First-principles data

Q: What does DD-PBE0 on HSE06 geometries give for Mn_Ga in ZB GaAs (charge 0, spin 2, about C3v symmetry, nucleus: As with 3 Ga at 2.43 to 2.44 Å and 1 Mn at 2.52 Å, 2.52 Å from the atom with the most spin) (remark: rough, as it's sensitive to the k-mesh; the isotropic part lacks core polarization)?
A: The ⁷⁵As isotropic hfcc is 3.89 MHz and the b(⁷⁵As) (anisotropic hf term, A∥ = a + 2b) is -11.0 MHz.